DFT results

Crystal, Symmetry, System, Functional, Result
Pt4NiCu5, P4/mmm, -, PBEsol+DMFT, largest lasting moment of a d shell in the paramagnet 0.445 μB; largest instantaneous moment of a d shell 1.002 μB; mass enhancement of the quasiparticles 1.210
2H-NbS2, -, -, PBEsol+DMFT, largest lasting moment of a d shell in the paramagnet 0.242 μB; largest instantaneous moment of a d shell 1.691 μB; mass enhancement of the quasiparticles 1.172
Zr2Pd2InBi, I-42d, -, PBEsol+DMFT, largest lasting moment of a d shell in the paramagnet 0.005 μB; largest instantaneous moment of a d shell 0.795 μB
Au5Pd, P4/mmm, -, PBEsol+DMFT, largest lasting moment of a d shell in the paramagnet 0.009 μB; largest instantaneous moment of a d shell 0.604 μB; mass enhancement of the quasiparticles 1.008
FeMn, Pmma, -, PBEsol+DMFT, largest lasting moment of a d shell in the paramagnet 0.305 μB; largest instantaneous moment of a d shell 2.051 μB; mass enhancement of the quasiparticles 1.483
Y2TiAg6, P6/mmm, -, PBEsol+DMFT, largest lasting moment of a d shell in the paramagnet 0.670 μB; largest instantaneous moment of a d shell 1.823 μB; mass enhancement of the quasiparticles 1.216
Fe6Si, R-3m, -, PBEsol+DMFT, largest lasting moment of a d shell in the paramagnet 2.050 μB; largest instantaneous moment of a d shell 2.442 μB
Ti4CuTe8, F-43m, -, PBEsol+DMFT, largest lasting moment of a d shell in the paramagnet 0.220 μB; largest instantaneous moment of a d shell 1.548 μB; mass enhancement of the quasiparticles 1.243
Ti3FeAl4, P4/mmm, on the lattice of Mn3FeAl4, PBEsol+DMFT, largest lasting moment of a d shell in the paramagnet 0.229 μB; largest instantaneous moment of a d shell 1.668 μB; mass enhancement of the quasiparticles 1.244
BaSrNiVO6, F-43m, -, PBEsol+DMFT, largest lasting moment of a d shell in the paramagnet 0.854 μB; largest instantaneous moment of a d shell 1.434 μB; mass enhancement of the quasiparticles 2.615
WTiSiC3, P3m1, -, PBEsol+DMFT, largest lasting moment of a d shell in the paramagnet 0.091 μB; largest instantaneous moment of a d shell 1.468 μB; mass enhancement of the quasiparticles 1.046
Sr2RhZn, R3m, -, PBEsol+DMFT, largest lasting moment of a d shell in the paramagnet 0.037 μB; largest instantaneous moment of a d shell 0.901 μB; mass enhancement of the quasiparticles 1.026
ZrMnIr, Imma, "(001) biaxial strain, ε = +1.5%", PBEsol+DMFT, largest lasting moment of a d shell in the paramagnet 2.043 μB; largest instantaneous moment of a d shell 2.736 μB
NaMoIn2F6, P4/mmm, "67% unlike-species pairs, P4/mmm ordering", PBEsol+DMFT, largest lasting moment of a d shell in the paramagnet 2.857 μB; largest instantaneous moment of a d shell 2.954 μB
ScNbCoZn, P4mm, -, PBEsol+DMFT, largest lasting moment of a d shell in the paramagnet 0.450 μB; largest instantaneous moment of a d shell 1.786 μB; mass enhancement of the quasiparticles 1.467
HfZr2CrC4, P1, Cm order, PBEsol+DMFT, largest lasting moment of a d shell in the paramagnet 1.521 μB; largest instantaneous moment of a d shell 2.361 μB; mass enhancement of the quasiparticles 2.886
SrRhAs, P213, -, PBEsol+DMFT, largest lasting moment of a d shell in the paramagnet 0.032 μB; largest instantaneous moment of a d shell 1.096 μB; mass enhancement of the quasiparticles 1.063
VPt, Pm-3m, -, PBEsol+DMFT, largest lasting moment of a d shell in the paramagnet 1.699 μB; largest instantaneous moment of a d shell 2.435 μB; mass enhancement of the quasiparticles 2.603
Co4Ni3Ir, P2/m, -, PBEsol+DMFT, largest lasting moment of a d shell in the paramagnet 1.015 μB; largest instantaneous moment of a d shell 1.677 μB; mass enhancement of the quasiparticles 2.332
Ti4O5, I4/m, +1% uniaxial strain along [001], PBEsol+DMFT, largest lasting moment of a d shell in the paramagnet 0.173 μB; largest instantaneous moment of a d shell 1.436 μB; mass enhancement of the quasiparticles 1.365
FeNi5, P4/mmm, +2% biaxial strain in the (001) plane, PBEsol+DMFT, largest lasting moment of a d shell in the paramagnet 2.272 μB; largest instantaneous moment of a d shell 2.623 μB
Ca2RuO4, Cmce, pressurized to 12 GPa, PBEsol+DMFT, largest lasting moment of a d shell in the paramagnet 1.056 μB; largest instantaneous moment of a d shell 1.780 μB; mass enhancement of the quasiparticles 2.646
RhCu, Pm-3m, -, PBEsol+DMFT, largest lasting moment of a d shell in the paramagnet 0.327 μB; largest instantaneous moment of a d shell 1.261 μB; mass enhancement of the quasiparticles 1.383
MnSe, P-3m1, "(0001) biaxial strain, ε = -1%", PBEsol+DMFT, largest lasting moment of a d shell in the paramagnet 4.741 μB; largest instantaneous moment of a d shell 4.767 μB
BaTiP2, R-3m, constrained to the BaHfP2 lattice, PBEsol+DMFT, largest lasting moment of a d shell in the paramagnet 0.028 μB; largest instantaneous moment of a d shell 1.463 μB; mass enhancement of the quasiparticles 1.068
Rb4ZrTiAs4, I222, on the lattice of Rb4ZrTiSb4, PBEsol+DMFT, largest lasting moment of a d shell in the paramagnet 0.000 μB; largest instantaneous moment of a d shell 1.537 μB
ordered Ba0.5Ca0.5RuO3, Pmn21, pressurized to 7.5 GPa, PBEsol+DMFT, largest lasting moment of a d shell in the paramagnet 1.110 μB; largest instantaneous moment of a d shell 1.813 μB; mass enhancement of the quasiparticles 2.337
HfTa2TiO8, P2/m, at 7.5 GPa, PBEsol+DMFT, largest lasting moment of a d shell in the paramagnet 0.837 μB; largest instantaneous moment of a d shell 1.341 μB; mass enhancement of the quasiparticles 2.428
NbAg2, Immm, -, PBEsol+DMFT, largest lasting moment of a d shell in the paramagnet 0.195 μB; largest instantaneous moment of a d shell 1.813 μB; mass enhancement of the quasiparticles 1.170
Mg2CoZn3, R-3m, +3.6% shear deformation between [11-20] and [1-100], PBEsol+DMFT, largest lasting moment of a d shell in the paramagnet 0.231 μB; largest instantaneous moment of a d shell 1.333 μB; mass enhancement of the quasiparticles 1.355
Mn3Au11, C2/m, -, PBEsol+DMFT, largest lasting moment of a d shell in the paramagnet 3.898 μB; largest instantaneous moment of a d shell 3.982 μB
Co9ZnGa2, P4/mmm, constrained to the Cu9ZnGa2 lattice, PBEsol+DMFT, largest lasting moment of a d shell in the paramagnet 1.207 μB; largest instantaneous moment of a d shell 1.699 μB; mass enhancement of the quasiparticles 3.630